{"formula": "LaYSeS", "sg": "R3m", "case": "neutral Y vacancy, 28-atom cell, from the pure elements", "xc": "r2SCAN meta-GGA", "formation energy E_f [eV]": 1.8}
{"formula": "LaSc3O6", "sg": "R3, #146", "case": "neutral copper at an interstitial site, vs. pure elements, 40 atoms/cell", "xc": "r2SCAN+D3(BJ)", "remark": "doubtful: it includes the strain energy of another functional's geometry", "formation energy E_f [eV]": 4.5}
{"formula": "Ta2Ti3C5", "sg": "R-3m, #166", "case": "neutral titanium vacancy (site 2 of 2), vs. pure elements, 40 atoms/cell", "xc": "GGA-PBEsol", "formation energy E_f [eV]": 7.9}
{"formula": "Ga2S2Te", "sg": "Cc", "case": "(010) surface, 13.9 Å film", "xc": "PET-OMAD-S+D3(BJ) (machine-learned potential)", "specific surface energy [J/m^2]": 0.8}
{"formula": "HfTiN", "sg": "P3m1, #156", "xc": "r2SCAN meta-GGA", "formation energy per atom [eV/atom]": -1.4}
{"formula": "CaBi2O4", "sg": "C2/m, #12", "case": "(001) face, 18.3 Å thick layer", "xc": "SCAN", "computed smallest direct gap [eV]": 2.346}
{"formula": "LaScVAsO8", "sg": "I-4m2, #119", "xc": "HSE06+BSE", "remark": "doubtful", "ground-state direct-exciton binding energy [eV]": 1.359, "first bright exciton energy E_X [eV]": 4.030}
{"formula": "Hf4TaSe10", "sg": "P-1", "case": "Ti substituting for Hf (site 1 of 2), 1 in 8", "xc": "r2SCAN+D3(BJ)", "substitutional energy [eV]": 0.8}
{"formula": "Nb8Ge", "sg": "Fmmm, #69", "case": "neutral germanium on the niobium site (next to 2 Ge and 12 Nb), 36 atoms/cell", "xc": "r2SCAN+SOC", "mean density of states in a window of roughly ±0.4 eV centred on E_F [states/eV per atom]": 0.902}
{"formula": "RuNi4Al5", "sg": "P4/m, #83", "case": "neutral ruthenium on the nickel site, vs. pure elements, 30 atoms/cell", "xc": "AM05", "remark": "doubtful: it includes the strain energy of another functional's geometry", "formation energy E_f [eV]": 0.0}
{"formula": "VPt3S8", "sg": "P-3m1, #164", "case": "niobium on the platinum site (site 1 of 2), 1 out of 9", "xc": "vdW-DF-cx", "remark": "doubtful: the run may have ended in a false, metastable or unconverged electronic or spin state", "DOS spin polarization near E_F [%]": 38.37, "net spin magnetic moment per cell [μB]": 3.25}
{"formula": "ScSi2NbO8", "sg": "I-4, #82", "case": "neutral fluorine at an interstitial site, vs. pure elements, 48 atoms/cell", "xc": "r2SCAN+D3(BJ)", "formation energy E_f [eV]": 1.9}
{"formula": "Sb6S2Te7", "sg": "C2/m, #12", "xc": "HSE06 hybrid DFT", "computed energy band gap [eV]": 0.5}
{"formula": "TaMo2WS8", "sg": "Imm2, #44", "xc": "r2SCAN+D3(BJ)", "volume per atom [A^3/atom]": 18}
{"formula": "PtPd8Sn2", "case": "(001) thin film, slab thickness of about 12 Å, indexed in the ordered cell, Pd atoms nearest the surface replaced with Cu", "xc": "HSE12s", "remark": "doubtful", "mean density of states in a window of roughly ±0.2 eV centred on E_F [states/eV per atom]": 0.394}
{"formula": "NbFe4Pd", "sg": "F-43m, #216", "case": "neutral iron on the palladium site, vs. pure elements, 24 atoms/cell", "xc": "r2SCAN meta-GGA", "formation energy E_f [eV]": 0.5}
{"formula": "AuIn2SnBi", "sg": "P3m1", "xc": "GGA-PBEsol", "bulk modulus B [GPa]": 57}
{"formula": "Al7GeC4O4", "sg": "C2/m", "case": "far pair", "xc": "TPSS", "computed largest gap near E_F [eV]": 0.934, "computed E_LUMO − E_HOMO [eV]": 0.934}
{"formula": "Sb4As2Te3Se", "sg": "Cm, #8", "xc": "r2SCAN+D3(BJ)", "mean density of states in a window of roughly ±0.4 eV centred on E_F [states/eV per atom]": 0.164, "excess enthalpy over a mechanical mixture of C2/m Sb2AsTe2 and C2/m Sb2AsSe2 [meV atom⁻¹]": 8.913}
{"formula": "SnHgS2", "sg": "P-1, #2", "case": "(100) face, 7.5 Å thick layer", "xc": "HSE06 hybrid DFT", "computed energy band gap [eV]": 0.0}
{"formula": "InCoSb", "sg": "F-43m, #216", "case": "neutral indium on the cobalt site, vs. pure elements, 24 atoms/cell", "xc": "r2SCAN meta-GGA", "formation energy E_f [eV]": 1.2}
{"formula": "Sc2S2Te", "sg": "Immm, #71", "case": "(010) face, 12.6 Å thick layer", "xc": "EV93", "EA [eV]": 3.8}
{"formula": "CuHgO2", "sg": "C2/m, #12", "case": "(010) face, 7.5 Å thick layer", "xc": "GGA-PBEsol", "mean density of states in a window of roughly ±0.2 eV centred on E_F [states/eV per atom]": 0.367, "DOS spin polarization near E_F [%]": 49.58, "largest atomic spin magnetic moment [μB]": 0.301}
{"formula": "TiAgAl2", "sg": "I-4m2, #119", "case": "(100) face, 5.8 Å thick layer", "xc": "WC", "work function φ [eV]": 4.1}
{"formula": "CaScTiPt2", "sg": "I-4m2, #119", "case": "(100) face, 13.1 Å thick layer", "xc": "GGA-PBEsol", "specific surface energy [J/m^2]": 1.4}
{"formula": "K2SrBe2F8", "sg": "R-3m, #166", "case": "gallium on the beryllium site, 1 out of 8", "xc": "GGA-PBEsol", "net spin magnetic moment per cell [μB]": 1}
{"formula": "PtPd5Cu6", "sg": "Cmmm, #65", "xc": "GGA-PBEsol", "formation energy per atom [eV/atom]": -0.1}
{"formula": "L10 CoNi", "case": "(110) face, 5.1 Å thick layer", "xc": "TM", "computed energy band gap [eV]": 0.0}
{"formula": "ThCr2Si2-type SmCo2Si2", "case": "(101) face, 3.6 Å thick layer", "xc": "PBEsol+SOC", "specific surface energy [J/m^2]": 2.1}
{"formula": "InGa6P5As2", "sg": "R3m", "xc": "HSE06 hybrid DFT", "computed largest gap near E_F [eV]": 1.268, "computed E_LUMO − E_HOMO [eV]": 1.268}
{"formula": "CrIr3", "sg": "P63/mmc", "xc": "SevenNet-0 (machine-learned potential)", "bulk modulus B [GPa]": 304}
{"formula": "BaAu4As2", "sg": "C2/m, #12", "case": "(100) face, 12.0 Å thick layer", "xc": "HISS", "mean density of states in a window of roughly ±0.2 eV centred on E_F [states/eV per atom]": 0.086}